Relaxed structures from a DFT study of Sn on Si's site at the threading edge (a-type) dislocation in SiC (P63mc)

They can include metastable forms and reference structures, such as a clean host or a free molecule. Learned potentials proposed many of the starting structures, and made any amorphous part.

The defect in the dipole's cell (C240Si239Sn), relaxed in r2SCAN:
480
Lattice="13.9724 -16.1839 0.0157 16.7774 16.1839 -0.0009 0 0 10.0766" pbc="T T T"
Si 3.012 -3.267 0.007
Si 8.907 -3.336 0.008
Si 11.856 -3.203 0.007
Si 9.95 -0.531 0.008
Si 16.023 -0.386 0.008
Si 26.494 -0.399 0.013
Si 23.334 -0.292 0.02
Si 4.046 2.113 0.009
Si 7.643 2.095 0.022
Si 10.844 2.234 0.003
Si 21.187 5.192 0.007
Si 13.548 7.704 0.049
Si 16.633 7.725 0.049
Si 15.133 10.418 0.05
Si 4.813 -0.769 0.076
Si 7.12 -0.806 0.112
Si 19.167 -0.252 0.072
C 19.713 2.599 1.841
C 14.84 -13.961 1.898
C 10.426 -11.251 1.889
C 13.494 -11.273 1.897
C 16.625 -11.307 1.906
C 9 -8.595 1.882
C 12.039 -8.606 1.892
C 15.117 -8.586 1.899
C 18.232 -8.563 1.906
C 21.326 -8.543 1.909
C 7.486 -6.011 1.876
C 10.507 -5.967 1.886
C 13.533 -5.906 1.894
C 16.621 -5.842 1.899
C 22.899 -5.762 1.907
C 19.762 -5.726 1.911
C 5.962 -3.47 1.851
C 8.914 -3.375 1.883
C 3.027 -3.259 1.889
C 11.857 -3.229 1.895
C 14.891 -3.167 1.897
C 18.027 -3.052 1.902
C 24.613 -3.08 1.908
C 21.386 -2.948 1.894
C 7.313 -0.77 1.933
C 4.685 -0.675 1.927
C 10.039 -0.554 1.886
C 1.841 -0.486 1.875
C 12.973 -0.46 1.89
C 15.981 -0.393 1.895
C 26.524 -0.408 1.901
C 29.59 -0.438 1.897
C 23.422 -0.312 1.903
C 18.965 -0.127 1.891
C 4.098 2.104 1.896
C 7.492 2.053 1.903
C 10.767 2.203 1.893
C 13.876 2.295 1.883
C 25.483 2.306 1.882
C 28.509 2.254 1.892
C 16.849 2.401 1.865
C 22.59 2.486 1.855
C 5.814 4.816 1.893
C 8.97 4.88 1.9
C 12.094 4.962 1.888
C 15.153 5.038 1.884
C 24.195 5.029 1.875
C 18.15 5.114 1.869
C 21.182 5.135 1.879
C 22.728 7.648 1.877
C 10.459 7.666 1.89
C 13.542 7.687 1.925
C 16.623 7.715 1.919
C 19.658 7.695 1.876
C 21.203 10.218 1.876
C 18.178 10.334 1.885
C 12.056 10.385 1.89
C 15.137 10.401 1.924
C 16.824 13.042 1.884
C 13.761 13.073 1.884
Si 13.206 -14.854 2.526
Si 11.918 -12.159 2.525
Si 15.015 -12.18 2.523
Si 10.5 -9.492 2.524
Si 13.566 -9.493 2.525
Si 16.669 -9.49 2.525
Si 19.784 -9.509 2.525
Si 9.003 -6.861 2.523
Si 5.949 -6.82 2.522
Si 12.033 -6.84 2.524
Si 15.097 -6.784 2.524
Si 18.216 -6.71 2.527
Si 21.325 -6.681 2.532
Si 7.457 -4.297 2.515
Si 4.453 -4.247 2.516
Si 10.427 -4.219 2.521
Si 13.416 -4.121 2.523
Si 16.515 -4.031 2.524
Si 26.14 -4.006 2.535
Si 22.97 -3.94 2.549
Si 19.726 -3.846 2.54
Si 5.987 -1.768 2.511
Si 8.737 -1.634 2.519
Si 3.196 -1.497 2.534
Si 11.575 -1.444 2.519
Si 14.563 -1.378 2.513
Si 17.68 -1.251 2.5
Si 24.904 -1.303 2.544
Si 27.999 -1.336 2.531
Si 5.692 0.991 2.473
Si 9.273 1.161 2.504
Si 2.366 1.262 2.505
Si 12.435 1.314 2.512
Si 15.472 1.388 2.507
Si 23.923 1.446 2.534
Si 26.918 1.362 2.528
Si 18.395 1.532 2.481
Si 4.203 3.919 2.501
Si 7.412 3.892 2.5
Si 10.583 4.007 2.508
Si 13.677 4.086 2.513
Si 25.647 4.073 2.522
Si 16.696 4.163 2.509
Si 22.66 4.229 2.528
Si 19.671 4.3 2.523
Si 8.919 6.718 2.515
Si 12.013 6.76 2.521
Si 15.098 6.807 2.531
Si 18.143 6.84 2.523
Si 21.187 6.848 2.522
Si 24.236 6.763 2.522
Si 19.667 9.417 2.522
Si 10.48 9.487 2.519
Si 13.583 9.486 2.532
Si 16.643 9.48 2.533
Si 18.271 12.086 2.522
Si 15.26 12.176 2.523
Si 17.066 14.815 2.514
Si 21.105 1.821 2.646
Si 21.885 -1.258 2.659
C 5.962 -1.858 4.327
C 13.257 -14.857 4.425
C 11.941 -12.165 4.42
C 15.034 -12.183 4.423
C 10.509 -9.501 4.415
C 13.574 -9.499 4.42
C 16.674 -9.492 4.427
C 19.785 -9.523 4.434
C 9.006 -6.872 4.406
C 12.032 -6.851 4.415
C 5.946 -6.83 4.402
C 15.094 -6.791 4.424
C 18.217 -6.716 4.434
C 21.326 -6.695 4.439
C 4.446 -4.276 4.388
C 7.458 -4.328 4.391
C 10.423 -4.244 4.404
C 13.395 -4.136 4.418
C 16.497 -4.041 4.429
C 26.166 -4.016 4.437
C 19.735 -3.834 4.444
C 8.762 -1.712 4.399
C 3.239 -1.519 4.409
C 11.531 -1.472 4.414
C 14.506 -1.405 4.41
C 17.603 -1.305 4.396
C 21.973 -1.287 4.406
C 24.981 -1.306 4.429
C 28.06 -1.343 4.423
C 5.645 1.064 4.416
C 9.25 1.163 4.421
C 2.405 1.267 4.415
C 12.381 1.302 4.418
C 15.409 1.378 4.412
C 23.976 1.421 4.412
C 26.972 1.354 4.419
C 18.313 1.572 4.393
C 21.13 1.676 4.383
C 4.207 3.927 4.41
C 7.402 3.862 4.414
C 10.566 3.992 4.413
C 13.657 4.071 4.415
C 25.664 4.062 4.415
C 16.675 4.159 4.409
C 22.678 4.217 4.403
C 19.66 4.278 4.399
C 8.909 6.7 4.417
C 12.001 6.74 4.403
C 15.093 6.801 4.423
C 18.145 6.829 4.39
C 21.187 6.837 4.398
C 24.243 6.761 4.406
C 19.665 9.406 4.401
C 10.489 9.466 4.424
C 13.596 9.475 4.428
C 16.647 9.472 4.418
C 18.289 12.076 4.403
C 15.288 12.176 4.397
C 17.121 14.804 4.409
C 22.985 -3.98 4.457
Si 14.872 -13.966 5.046
Si 10.44 -11.26 5.044
Si 13.509 -11.28 5.043
Si 16.631 -11.312 5.04
Si 9.004 -8.602 5.043
Si 12.042 -8.615 5.043
Si 15.117 -8.593 5.043
Si 18.232 -8.573 5.045
Si 21.322 -8.556 5.047
Si 7.482 -6.031 5.042
Si 10.502 -5.983 5.043
Si 13.523 -5.917 5.043
Si 16.612 -5.852 5.045
Si 19.764 -5.737 5.045
Si 5.957 -3.518 5.046
Si 8.902 -3.43 5.048
Si 3.052 -3.275 5.036
Si 11.827 -3.247 5.042
Si 14.857 -3.181 5.042
Si 18.008 -3.071 5.048
Si 4.798 -0.693 5.002
Si 12.898 -0.473 5.046
Si 15.87 -0.381 5.046
Si 26.596 -0.414 5.046
Si 23.491 -0.344 5.027
Si 7.482 2.009 5.038
Si 4.1 2.117 5.022
Si 10.738 2.196 5.037
Si 28.547 2.246 5.047
Si 13.833 2.283 5.041
Si 25.517 2.291 5.048
Si 16.795 2.409 5.05
Si 19.735 2.545 5.036
Si 22.599 2.46 5.03
Si 5.812 4.803 5.03
Si 8.957 4.856 5.026
Si 12.076 4.945 5.034
Si 15.139 5.028 5.042
Si 24.204 5.025 5.043
Si 18.153 5.101 5.042
Si 21.182 5.113 5.03
Si 10.455 7.646 5.034
Si 22.726 7.636 5.04
Si 13.527 7.668 5.009
Si 16.64 7.7 5.012
Si 19.663 7.682 5.038
Si 21.201 10.203 5.041
Si 18.191 10.329 5.042
Si 12.068 10.378 5.042
Si 15.155 10.414 5.01
Si 16.858 13.042 5.036
Si 13.798 13.075 5.035
Si 22.913 -5.785 5.055
Si 24.645 -3.083 5.051
Si 21.442 -2.939 5.064
Si 7.281 -1.034 5.1
Si 9.963 -0.571 5.063
Si 1.919 -0.493 5.056
Si 29.656 -0.443 5.052
Si 18.675 -0.061 5.105
C 14.863 -13.961 6.941
C 13.502 -11.268 6.933
C 16.624 -11.305 6.935
C 10.439 -11.244 6.93
C 9.011 -8.578 6.923
C 12.042 -8.596 6.93
C 15.115 -8.585 6.936
C 18.228 -8.576 6.944
C 21.316 -8.553 6.946
C 7.488 -5.999 6.916
C 10.499 -5.948 6.925
C 13.524 -5.898 6.933
C 16.616 -5.847 6.942
C 19.752 -5.744 6.946
C 5.958 -3.497 6.907
C 8.874 -3.356 6.914
C 3.046 -3.273 6.906
C 11.819 -3.223 6.926
C 14.865 -3.166 6.932
C 18.008 -3.07 6.943
C 24.597 -3.064 6.949
C 5.138 -0.781 6.875
C 6.776 -0.81 6.888
C 9.805 -0.56 6.939
C 2.045 -0.494 6.939
C 12.869 -0.47 6.931
C 15.908 -0.411 6.925
C 26.595 -0.4 6.937
C 29.678 -0.435 6.94
C 18.944 -0.308 6.89
C 23.555 -0.338 6.913
C 4.104 2.119 6.926
C 7.577 2.084 6.936
C 10.782 2.21 6.933
C 13.87 2.289 6.932
C 25.515 2.309 6.932
C 28.538 2.255 6.936
C 16.86 2.368 6.929
C 22.631 2.545 6.894
C 19.745 2.572 6.898
C 5.822 4.795 6.931
C 8.98 4.891 6.922
C 12.081 4.945 6.927
C 15.158 5.035 6.93
C 18.177 5.094 6.917
C 24.21 5.058 6.921
C 21.189 5.17 6.899
C 13.393 7.602 6.865
C 16.767 7.642 6.859
C 10.425 7.672 6.93
C 19.685 7.708 6.913
C 22.738 7.671 6.915
C 21.202 10.227 6.914
C 18.183 10.343 6.923
C 12.055 10.394 6.936
C 15.154 10.584 6.861
C 13.764 13.111 6.923
C 16.867 13.074 6.92
C 22.879 -5.746 6.956
C 21.317 -2.883 6.965
Si 4.585 -2.489 7.546
Si 22.333 0.843 7.536
Si 20.122 0.895 7.545
Si 21.198 3.476 7.547
Si 16.517 -13.107 7.569
Si 13.352 -13.045 7.567
Si 11.989 -10.367 7.564
Si 15.079 -10.387 7.564
Si 18.223 -10.43 7.566
Si 8.966 -10.312 7.565
Si 7.497 -7.712 7.563
Si 10.525 -7.703 7.564
Si 13.568 -7.69 7.564
Si 16.659 -7.67 7.565
Si 19.768 -7.613 7.566
Si 22.853 -7.595 7.572
Si 5.962 -5.179 7.564
Si 8.966 -5.099 7.567
Si 11.971 -5.006 7.562
Si 15.026 -4.966 7.563
Si 18.137 -4.888 7.564
Si 24.486 -4.865 7.57
Si 21.314 -4.779 7.571
Si 7.348 -2.549 7.569
Si 10.249 -2.337 7.564
Si 13.26 -2.26 7.561
Si 16.335 -2.201 7.561
Si 26.243 -2.166 7.567
Si 19.524 -2.077 7.555
Si 23.074 -2.08 7.569
Si 3.76 0.347 7.566
Si 8.09 0.334 7.586
Si 11.228 0.441 7.568
Si 0.562 0.454 7.559
Si 14.288 0.513 7.568
Si 25.151 0.545 7.566
Si 28.204 0.489 7.569
Si 17.279 0.611 7.578
Si 5.832 2.927 7.568
Si 9.115 3.084 7.557
Si 12.261 3.171 7.56
Si 27.068 3.177 7.566
Si 15.311 3.259 7.567
Si 24.126 3.328 7.559
Si 18.261 3.377 7.56
Si 7.377 5.771 7.553
Si 10.502 5.849 7.554
Si 13.572 5.88 7.554
Si 16.669 5.946 7.556
Si 19.67 5.991 7.557
Si 22.719 5.958 7.56
Si 21.21 8.514 7.56
Si 11.965 8.581 7.552
Sn 15.078 8.624 7.566
Si 18.187 8.588 7.554
Si 19.733 11.166 7.559
Si 13.621 11.343 7.551
Si 16.722 11.317 7.553
Si 18.436 13.923 7.556
Si 15.381 13.981 7.553
C 8.952 -10.307 9.446
C 7.495 -7.696 9.442
C 5.965 -5.149 9.435
C 8.983 -5.081 9.448
C 4.527 -2.474 9.43
C 7.405 -2.506 9.434
C 3.571 0.372 9.435
C 8.29 0.374 9.441
C 11.345 0.469 9.449
C 17.443 0.612 9.443
C 20.406 0.893 9.429
C 22.037 0.857 9.429
C 15.357 3.276 9.446
C 24.093 3.329 9.432
C 18.291 3.391 9.424
C 21.198 3.53 9.414
C 16.652 5.986 9.445
C 19.664 6.014 9.437
C 22.719 5.977 9.437
C 21.199 8.527 9.441
C 18.137 8.603 9.446
C 19.717 11.171 9.448
C 18.379 13.921 9.446
C 15.334 13.976 9.448
C 14.435 -15.721 9.459
C 16.488 -13.098 9.472
C 13.316 -13.036 9.462
C 11.975 -10.359 9.456
C 15.069 -10.38 9.466
C 18.224 -10.43 9.473
C 10.525 -7.695 9.451
C 13.569 -7.678 9.46
C 16.664 -7.662 9.467
C 19.772 -7.601 9.474
C 22.869 -7.587 9.475
C 11.987 -4.989 9.457
C 15.044 -4.95 9.461
C 18.15 -4.872 9.467
C 24.473 -4.858 9.472
C 21.313 -4.779 9.477
C 10.302 -2.31 9.452
C 13.312 -2.241 9.457
C 16.388 -2.182 9.462
C 26.203 -2.179 9.468
C 19.579 -2.055 9.48
C 23.022 -2.085 9.475
C 14.39 0.53 9.455
C 28.122 0.493 9.462
C 25.023 0.553 9.463
C 5.838 2.886 9.466
C 9.152 3.105 9.465
C 12.313 3.201 9.455
C 27.031 3.187 9.453
C 7.384 5.774 9.46
C 10.524 5.867 9.458
C 13.619 5.93 9.453
C 12.014 8.601 9.456
C 13.617 11.301 9.452
C 16.685 11.28 9.452
C 15.089 8.626 9.656
Si 14.811 -13.958 10.085
Si 13.481 -11.262 10.084
Si 16.608 -11.3 10.086
Si 10.417 -11.237 10.082
Si 8.999 -8.572 10.081
Si 12.036 -8.59 10.082
Si 15.112 -8.578 10.083
Si 18.231 -8.57 10.084
Si 21.327 -8.543 10.088
Si 7.487 -5.977 10.081
Si 10.507 -5.941 10.082
Si 13.535 -5.886 10.081
Si 16.626 -5.835 10.08
Si 19.754 -5.742 10.087
Si 22.881 -5.74 10.085
Si 5.958 -3.433 10.065
Si 14.902 -3.147 10.081
Si 24.571 -3.051 10.087
Si 18.044 -3.047 10.08
Si 21.321 -2.912 10.073
Si 1.908 -0.491 10.069
Si 12.963 -0.45 10.082
Si 29.594 -0.434 10.087
Si 13.93 2.306 10.075
Si 25.457 2.316 10.08
Si 28.485 2.259 10.083
Si 16.927 2.382 10.066
Si 22.564 2.533 10.062
Si 19.814 2.57 10.058
Si 5.825 4.796 10.07
Si 9.002 4.908 10.077
Si 12.121 4.989 10.074
Si 15.181 5.048 10.074
Si 18.183 5.121 10.072
Si 24.187 5.055 10.076
Si 10.466 7.685 10.073
Si 19.656 7.726 10.078
Si 22.731 7.683 10.079
Si 21.204 10.247 10.08
Si 18.172 10.347 10.078
Si 12.045 10.406 10.072
Si 13.743 13.088 10.073
Si 16.815 13.054 10.076

The defect in the dipole's cell (C240Si239Sn, charge -1, net moment 1 μB), relaxed in r2SCAN:
480
Lattice="13.9724 -16.1839 0.0157 16.7774 16.1839 -0.0009 0 0 10.0766" pbc="T T T"
Si 7.483 -5.972 0.006
Si 3 -3.272 0.006
Si 8.9 -3.327 0.01
Si 11.852 -3.197 0.009
Si 14.897 -3.15 0.008
Si 18.029 -3.061 0.011
Si 24.549 -3.042 0.015
Si 9.948 -0.523 0.007
Si 12.968 -0.448 0.007
Si 16.029 -0.394 0.014
Si 26.489 -0.397 0.015
Si 23.36 -0.27 0.035
Si 4.05 2.105 0.01
Si 7.657 2.097 0.023
Si 10.863 2.24 0.003
Si 9.017 4.911 0.001
Si 21.19 5.194 0.012
Si 19.65 7.723 0.004
Si 18.165 10.343 0.002
Si 16.799 13.045 0.001
Si 4.799 -0.776 0.077
Si 7.106 -0.8 0.111
Si 19.141 -0.266 0.05
C 19.74 2.578 1.843
C 22.652 2.555 1.847
C 14.847 -13.968 1.898
C 13.5 -11.275 1.896
C 16.63 -11.32 1.907
C 10.44 -11.237 1.887
C 9.007 -8.578 1.883
C 12.041 -8.599 1.892
C 15.116 -8.595 1.9
C 18.228 -8.581 1.906
C 21.331 -8.548 1.909
C 7.482 -6.004 1.878
C 10.503 -5.953 1.888
C 13.527 -5.906 1.896
C 16.609 -5.859 1.9
C 19.736 -5.763 1.911
C 22.88 -5.746 1.91
C 5.951 -3.475 1.85
C 8.9 -3.357 1.887
C 3.013 -3.268 1.888
C 11.847 -3.222 1.897
C 14.877 -3.173 1.899
C 17.996 -3.085 1.905
C 24.58 -3.066 1.907
C 21.291 -3.026 1.866
C 7.281 -0.753 1.94
C 4.667 -0.689 1.926
C 1.83 -0.496 1.875
C 10.028 -0.542 1.887
C 12.968 -0.459 1.893
C 15.973 -0.409 1.901
C 26.539 -0.408 1.904
C 29.588 -0.444 1.898
C 18.93 -0.201 1.885
C 23.551 -0.226 1.868
C 4.112 2.091 1.896
C 7.519 2.058 1.905
C 10.792 2.215 1.895
C 13.899 2.292 1.887
C 25.522 2.339 1.877
C 28.522 2.255 1.889
C 16.881 2.376 1.873
C 5.824 4.809 1.893
C 8.985 4.885 1.901
C 12.112 4.974 1.893
C 15.17 5.028 1.885
C 18.161 5.108 1.876
C 21.187 5.142 1.883
C 24.215 5.06 1.876
C 10.468 7.676 1.894
C 13.563 7.698 1.889
C 16.609 7.718 1.883
C 19.648 7.695 1.881
C 22.724 7.656 1.879
C 21.194 10.217 1.876
C 18.169 10.33 1.884
C 12.043 10.393 1.889
C 15.129 10.378 1.886
C 16.806 13.03 1.887
C 13.747 13.064 1.888
Si 13.209 -14.861 2.525
Si 11.923 -12.159 2.523
Si 15.019 -12.187 2.522
Si 10.504 -9.482 2.524
Si 13.565 -9.495 2.525
Si 16.669 -9.502 2.525
Si 19.789 -9.515 2.525
Si 5.944 -6.815 2.523
Si 9.002 -6.849 2.524
Si 12.028 -6.834 2.525
Si 15.089 -6.792 2.526
Si 18.202 -6.733 2.527
Si 21.315 -6.682 2.53
Si 4.441 -4.251 2.516
Si 7.45 -4.291 2.517
Si 10.417 -4.204 2.524
Si 13.406 -4.12 2.526
Si 16.496 -4.049 2.528
Si 26.106 -3.993 2.533
Si 19.69 -3.891 2.532
Si 22.906 -3.89 2.534
Si 5.967 -1.777 2.512
Si 8.719 -1.61 2.523
Si 3.182 -1.508 2.533
Si 11.569 -1.436 2.523
Si 14.557 -1.383 2.523
Si 17.646 -1.293 2.53
Si 24.873 -1.278 2.533
Si 27.991 -1.343 2.529
Sn 21.326 -0.845 2.513
Si 5.731 0.96 2.468
Si 9.302 1.184 2.506
Si 2.371 1.251 2.504
Si 12.458 1.317 2.516
Si 15.497 1.373 2.518
Si 26.929 1.363 2.523
Si 18.436 1.503 2.507
Si 23.966 1.483 2.513
Si 4.214 3.907 2.499
Si 7.429 3.893 2.5
Si 10.604 4.019 2.511
Si 13.695 4.082 2.516
Si 16.717 4.142 2.515
Si 25.662 4.093 2.518
Si 19.685 4.279 2.526
Si 22.683 4.257 2.528
Si 8.93 6.723 2.515
Si 12.036 6.779 2.517
Si 15.103 6.804 2.518
Si 18.127 6.839 2.521
Si 24.243 6.782 2.522
Si 21.181 6.851 2.525
Si 19.658 9.415 2.522
Si 10.464 9.507 2.516
Si 13.576 9.488 2.518
Si 16.631 9.471 2.52
Si 18.256 12.078 2.521
Si 15.24 12.15 2.518
Si 17.054 14.804 2.515
Si 21.189 1.801 2.594
C 5.951 -1.863 4.329
C 13.254 -14.866 4.425
C 11.942 -12.168 4.419
C 15.035 -12.19 4.423
C 10.509 -9.494 4.415
C 13.571 -9.502 4.421
C 16.673 -9.503 4.428
C 19.791 -9.526 4.434
C 9.004 -6.859 4.407
C 5.941 -6.821 4.403
C 12.025 -6.846 4.417
C 15.083 -6.799 4.426
C 18.203 -6.733 4.434
C 21.316 -6.689 4.437
C 4.435 -4.276 4.389
C 7.451 -4.32 4.393
C 10.413 -4.23 4.407
C 13.384 -4.135 4.421
C 16.476 -4.055 4.433
C 26.132 -3.999 4.436
C 19.692 -3.865 4.446
C 22.927 -3.9 4.449
C 8.748 -1.687 4.404
C 3.223 -1.528 4.408
C 11.533 -1.462 4.418
C 14.524 -1.403 4.419
C 28.02 -1.353 4.424
C 17.638 -1.305 4.423
C 24.865 -1.289 4.427
C 5.664 1.047 4.414
C 9.274 1.181 4.423
C 2.406 1.256 4.415
C 12.404 1.306 4.42
C 15.444 1.359 4.417
C 23.971 1.446 4.408
C 26.968 1.353 4.417
C 18.396 1.491 4.408
C 21.176 1.805 4.353
C 4.216 3.918 4.41
C 7.418 3.867 4.415
C 10.588 4.007 4.416
C 13.673 4.068 4.415
C 16.699 4.126 4.412
C 25.669 4.074 4.413
C 19.663 4.291 4.404
C 22.694 4.265 4.405
C 8.923 6.709 4.418
C 12.03 6.769 4.417
C 15.097 6.793 4.413
C 18.117 6.84 4.405
C 24.246 6.785 4.407
C 21.177 6.851 4.402
C 19.655 9.408 4.401
C 10.468 9.496 4.421
C 13.583 9.48 4.416
C 16.636 9.468 4.408
C 15.264 12.143 4.411
C 18.274 12.07 4.402
C 17.098 14.79 4.411
C 21.491 -1.099 4.632
Si 14.871 -13.974 5.046
Si 10.443 -11.256 5.043
Si 13.509 -11.284 5.043
Si 16.634 -11.322 5.039
Si 9.006 -8.588 5.044
Si 12.04 -8.612 5.044
Si 15.115 -8.6 5.044
Si 18.231 -8.582 5.045
Si 21.331 -8.55 5.047
Si 7.478 -6.023 5.043
Si 10.497 -5.971 5.045
Si 13.517 -5.916 5.045
Si 16.602 -5.86 5.047
Si 19.744 -5.746 5.046
Si 22.885 -5.742 5.048
Si 5.947 -3.519 5.047
Si 8.891 -3.412 5.05
Si 3.037 -3.282 5.036
Si 11.822 -3.238 5.044
Si 14.85 -3.181 5.045
Si 4.781 -0.705 5.002
Si 12.919 -0.474 5.048
Si 15.948 -0.412 5.042
Si 26.544 -0.413 5.041
Si 23.352 -0.291 5.042
Si 19.03 -0.204 5.047
Si 7.511 2.018 5.039
Si 4.109 2.106 5.021
Si 10.768 2.208 5.039
Si 28.543 2.241 5.045
Si 13.869 2.274 5.042
Si 16.863 2.349 5.048
Si 25.515 2.298 5.044
Si 22.63 2.519 5.038
Si 19.745 2.553 5.042
Si 5.822 4.801 5.03
Si 8.976 4.865 5.027
Si 12.102 4.961 5.034
Si 15.162 5.011 5.038
Si 18.151 5.102 5.043
Si 21.183 5.125 5.033
Si 24.217 5.05 5.045
Si 22.72 7.645 5.041
Si 10.466 7.668 5.033
Si 13.563 7.69 5.036
Si 16.608 7.712 5.039
Si 19.646 7.685 5.039
Si 21.191 10.203 5.041
Si 18.178 10.324 5.037
Si 12.052 10.391 5.036
Si 15.14 10.375 5.037
Si 16.835 13.023 5.036
Si 13.775 13.063 5.035
Si 17.985 -3.077 5.05
Si 24.601 -3.06 5.051
Si 21.337 -2.913 5.088
Si 7.258 -1.008 5.095
Si 9.966 -0.559 5.065
Si 1.901 -0.505 5.056
Si 29.631 -0.452 5.052
C 14.863 -13.969 6.94
C 13.504 -11.271 6.932
C 16.627 -11.313 6.935
C 10.443 -11.239 6.929
C 9.01 -8.567 6.924
C 12.041 -8.593 6.93
C 15.115 -8.591 6.937
C 18.232 -8.587 6.944
C 21.333 -8.554 6.946
C 7.484 -5.992 6.918
C 10.495 -5.939 6.926
C 13.52 -5.898 6.935
C 16.609 -5.857 6.944
C 19.742 -5.759 6.946
C 22.873 -5.739 6.948
C 5.949 -3.496 6.908
C 3.033 -3.279 6.905
C 8.867 -3.344 6.916
C 11.815 -3.216 6.928
C 14.86 -3.17 6.936
C 17.998 -3.083 6.949
C 5.126 -0.784 6.876
C 6.768 -0.806 6.89
C 2.027 -0.51 6.938
C 9.809 -0.546 6.942
C 12.879 -0.467 6.934
C 29.667 -0.45 6.939
C 15.923 -0.421 6.928
C 26.585 -0.416 6.929
C 18.953 -0.321 6.914
C 23.531 -0.326 6.922
C 4.107 2.11 6.925
C 7.592 2.089 6.936
C 10.807 2.228 6.935
C 28.54 2.25 6.933
C 13.891 2.288 6.933
C 25.522 2.313 6.927
C 16.884 2.35 6.931
C 19.751 2.581 6.908
C 22.644 2.566 6.903
C 5.833 4.791 6.931
C 9.001 4.898 6.923
C 12.117 4.982 6.927
C 15.173 5.026 6.926
C 18.161 5.118 6.921
C 24.217 5.073 6.922
C 21.185 5.182 6.902
C 10.47 7.681 6.929
C 13.567 7.704 6.927
C 16.611 7.727 6.922
C 19.645 7.713 6.915
C 22.725 7.678 6.917
C 21.192 10.226 6.914
C 18.175 10.34 6.917
C 12.045 10.4 6.931
C 15.137 10.388 6.925
C 16.836 13.034 6.92
C 13.764 13.07 6.925
C 24.578 -3.059 6.951
C 21.288 -2.908 6.991
Si 4.572 -2.493 7.546
Si 16.519 -13.115 7.568
Si 13.353 -13.049 7.565
Si 11.992 -10.365 7.564
Si 15.082 -10.393 7.564
Si 18.228 -10.438 7.566
Si 8.971 -10.303 7.566
Si 7.49 -7.707 7.564
Si 10.525 -7.695 7.565
Si 13.568 -7.689 7.564
Si 16.66 -7.676 7.565
Si 19.773 -7.619 7.566
Si 22.875 -7.587 7.569
Si 5.953 -5.18 7.564
Si 8.961 -5.09 7.568
Si 11.969 -5 7.564
Si 15.023 -4.967 7.565
Si 18.131 -4.894 7.566
Si 24.475 -4.859 7.57
Si 21.3 -4.789 7.575
Si 7.337 -2.542 7.57
Si 10.246 -2.327 7.565
Si 13.26 -2.257 7.563
Si 16.335 -2.205 7.564
Si 26.234 -2.187 7.568
Si 19.508 -2.077 7.572
Si 23.049 -2.076 7.581
Si 3.749 0.339 7.566
Si 8.09 0.336 7.586
Si 0.55 0.444 7.558
Si 11.243 0.451 7.569
Si 14.312 0.506 7.565
Si 25.147 0.546 7.557
Si 28.194 0.481 7.566
Si 17.325 0.578 7.562
Si 20.121 0.893 7.561
Si 22.331 0.869 7.559
Si 5.842 2.923 7.568
Si 9.136 3.091 7.558
Si 12.294 3.189 7.56
Si 15.34 3.246 7.562
Si 27.073 3.179 7.563
Si 24.139 3.34 7.562
Si 18.263 3.383 7.563
Si 21.201 3.485 7.553
Si 7.392 5.771 7.552
Si 10.527 5.861 7.554
Si 13.623 5.915 7.557
Si 16.647 5.973 7.561
Si 19.661 5.995 7.561
Si 22.718 5.963 7.562
Si 21.187 8.513 7.56
Si 12.019 8.6 7.555
Si 15.095 8.615 7.558
Si 18.139 8.595 7.558
Si 19.721 11.16 7.557
Si 13.623 11.291 7.555
Si 16.695 11.265 7.556
Si 18.413 13.902 7.555
Si 15.365 13.961 7.553
C 8.963 -10.295 9.446
C 7.494 -7.69 9.444
C 5.958 -5.149 9.436
C 4.516 -2.479 9.429
C 7.395 -2.502 9.437
C 3.561 0.366 9.434
C 8.285 0.374 9.443
C 17.448 0.601 9.446
C 25.04 0.569 9.443
C 20.411 0.886 9.448
C 22.046 0.871 9.448
C 27.044 3.196 9.447
C 15.377 3.268 9.447
C 24.111 3.345 9.428
C 18.301 3.39 9.428
C 21.206 3.534 9.418
C 16.659 5.98 9.445
C 19.665 6.015 9.44
C 22.723 5.982 9.439
C 21.193 8.527 9.442
C 15.094 8.623 9.45
C 18.136 8.604 9.446
C 19.708 11.167 9.446
C 16.68 11.275 9.45
C 18.365 13.913 9.446
C 15.322 13.969 9.449
C 14.428 -15.726 9.458
C 16.492 -13.106 9.471
C 13.321 -13.037 9.46
C 11.983 -10.354 9.455
C 15.074 -10.385 9.465
C 18.229 -10.441 9.472
C 10.528 -7.686 9.452
C 13.571 -7.678 9.461
C 16.665 -7.672 9.467
C 19.772 -7.617 9.472
C 22.876 -7.588 9.474
C 8.979 -5.072 9.451
C 11.985 -4.984 9.459
C 15.04 -4.955 9.463
C 18.142 -4.887 9.469
C 24.463 -4.856 9.471
C 21.3 -4.803 9.469
C 10.296 -2.303 9.454
C 13.308 -2.24 9.46
C 16.38 -2.19 9.466
C 26.192 -2.18 9.469
C 19.556 -2.072 9.486
C 23.003 -2.078 9.488
C 11.348 0.473 9.451
C 14.397 0.525 9.456
C 28.121 0.493 9.459
C 5.847 2.881 9.466
C 9.167 3.106 9.465
C 12.332 3.207 9.457
C 7.393 5.769 9.46
C 10.538 5.87 9.459
C 13.635 5.928 9.452
C 12.018 8.607 9.455
C 13.607 11.297 9.452
Si 14.813 -13.964 10.085
Si 13.485 -11.264 10.083
Si 16.612 -11.309 10.086
Si 10.425 -11.23 10.081
Si 9.002 -8.563 10.082
Si 12.038 -8.585 10.082
Si 15.113 -8.583 10.083
Si 18.232 -8.582 10.084
Si 21.333 -8.547 10.086
Si 10.504 -5.933 10.083
Si 13.533 -5.885 10.083
Si 16.621 -5.844 10.083
Si 19.745 -5.758 10.088
Si 22.871 -5.738 10.088
Si 5.948 -3.434 10.065
Si 21.288 -2.938 10.073
Si 1.896 -0.499 10.069
Si 29.585 -0.44 10.088
Si 13.95 2.302 10.077
Si 25.471 2.327 10.075
Si 28.49 2.258 10.081
Si 16.949 2.368 10.072
Si 19.825 2.566 10.068
Si 22.582 2.552 10.071
Si 5.833 4.79 10.07
Si 12.139 4.994 10.076
Si 15.195 5.039 10.076
Si 18.189 5.116 10.078
Si 24.196 5.067 10.079
Si 10.476 7.69 10.073
Si 13.571 7.714 10.075
Si 16.617 7.729 10.077
Si 22.728 7.686 10.081
Si 21.196 10.245 10.08
Si 12.034 10.411 10.073
Si 15.126 10.395 10.075
Si 13.728 13.082 10.075
